Calculated properties

Compound & System & Functional & Remark & Segregation energy from the same sort of site in bulk TiSi$_{2}$ (negative if bound) at the most stable site [eV] \\
\hline
interstitial H at the (101) twin boundary of C54-TiSi$_{2}$ & 1.24 solute atoms per nm², with a the shortest axis and c the longest & RPBE & not checked against measurements; the solute's site lies off the boundary plane & 0.08 \\